Computed values

interstitial H in amorphous InGaZnO4 of low density (5.24 g/cm³), 168-atom sample no. 2 by r2SCAN + transition-state theory (remark: a learned potential made the glass; not checked against measurements) → H/D diffusivity ratio, D_H/D_D, at 100 °C 3.4, H/D diffusivity ratio, D_H/D_D, at 200 °C 2.5, H/D diffusivity ratio, D_H/D_D, at 300 °C 2.1, H/D diffusivity ratio, D_H/D_D, at 400 °C 1.9